Simulation summary

β-silicon nitride, Ti$_\text{Si}$-H$_\text{i}$ pair, charge -2, spin 1/2, about Cs symmetry, nucleus: Ti with 1 H at 1.78 Å and 4 N at 1.93 to 2.07 Å, part of the defect and with the most spin; HSE06 hybrid DFT (remark: transition-metal guests' couplings missed their lab check; the orbital term is left out, and may be large); ⁴⁷Ti anisotropic hyperfine coupling b (A∥ = a + 2b) 15.5 MHz
pre-reaction adduct for gas-phase formation of Mo(NH$_{2}$)Cl$_{4}$ and SiCl(NH$_{2}$)$_{3}$ from MoCl$_{5}$ and Si(NH$_{2}$)$_{4}$, doublet; second reactant: a molecular model of an amino group; surface modeled: silicon nitride; ωB97M-V//ωB97X-D3(BJ) (remark: not checked against measurements); H − H(separated reactants) at 298 K -112.7 kJ/mol
gas-phase reaction BCl3(NH2Me) → BCl3 + MeNH2; a collision-limit estimate on PBE0-D3(BJ) (remark: not checked against measurements); upper-limit estimate of log10(k$_{∞}$ / s⁻¹) at T = 200 °C 4.2; upper-limit estimate of log10(k$_{∞}$ / s⁻¹) at T = 300 °C 6.7; upper-limit estimate of log10(k$_{∞}$ / s⁻¹) at T = 400 °C 8.4
the reaction SiH2CH3* → SiHCH3* + H* on Si-terminated TiSi(210) (axes b < c < a); r²SCAN+rVV10//rev-vdW-DF2 (remark: the same calculation in rev-vdW-DF2 missed its lab check); reaction barrier measured from the adsorbed reactant 0.30 eV